GGA-PBEsol gives Ca2CuAuN [P4/mmm, #123] (remark: doubtful) a Drude plasma energy (in the basal plane) of 3.502 eV.

GGA-PBEsol gives Zr4Cu [I4/mmm] (remark: doubtful) a Drude plasma energy (in the basal plane) of 3.839 eV.

r²SCAN gives AuInSb [P4/nmm, #129] (remark: doubtful) a Drude plasma energy (in the basal plane) of 6.517 eV.

r²SCAN gives YAlSi [P-6m2, #187] (remark: doubtful) a Drude plasma energy (in the basal plane) of 2.106 eV, a Drude plasma energy (along c) of 1.933 eV and a resistivity times mean free path, ρλ (along c) of 71.05 10⁻¹⁶ Ω m².

GGA-PBEsol gives SrMg3Cd2 [P6/mmm] (remark: doubtful) a Drude plasma energy (in the basal plane) of 5.007 eV and a resistivity times mean free path, ρλ (in the basal plane) of 14.30 10⁻¹⁶ Ω m².

r²SCAN gives SrPt5 [P6/mmm] (remark: doubtful) a Drude plasma energy (in the basal plane) of 4.529 eV.

r²SCAN predicts that Hf2N [I4_1/amd, #141] (remark: doubtful) has a Drude plasma energy (in the basal plane) of 3.428 eV.

GGA-PBEsol predicts that LaScOs [P4/nmm, #129] (remark: doubtful: two programs disagree under PBEsol) has a Drude plasma energy (in the basal plane) of 2.921 eV, a resistivity times mean free path, ρλ (mean over directions) of 19.76 10⁻¹⁶ Ω m² and a resistivity times mean free path, ρλ (in the basal plane) of 21.84 10⁻¹⁶ Ω m².